First-principles data

When TiNbCl6 [Fm-3m] is calculated with SCAN, the DOS near E_F (about ±0.2 eV) is 0.621 states/eV per atom. When MoW [Cmmm] ((001) in-plane biaxial strain of -3.6%, no out-of-plane cell relaxation) is calculated with DFT-PBE, the DOS near E_F (about ±0.2 eV) is 0.542 states/eV per atom, the E_strain is 94.24 meV/atom and the average in-plane stress (tensile positive) is -28.10 GPa.